First-principles data

HSE06 + one-dimensional multiphonon theory gives a defect pair of a boron-for-carbon substitution and a carbon vacancy in 4H-SiC (kk configuration on C sites, total magnetic moment 1 μ_B for q = 0 and 0 μ_B for q = -1) (remark: such values missed their lab check badly, and real capture can be far faster) an electron capture cross-section σn at 300 K via direct multiphonon emission, defect charge q = 0 before capture of 2.7e-17 cm², an electron capture cross-section σn at 150 K via direct multiphonon emission, defect charge q = 0 before capture of 2.3e-17 cm², an electron capture cross-section σn at 450 K via direct multiphonon emission, defect charge q = 0 before capture of 3.3e-17 cm², a Cn (300 K, direct multiphonon capture, defect charge q = 0 before capture) of 5.3e-10 cm³/s and an apparent activation energy for thermally activated electron capture, from σn(T) near 300 K, capture at charge 0 of 0.01 eV.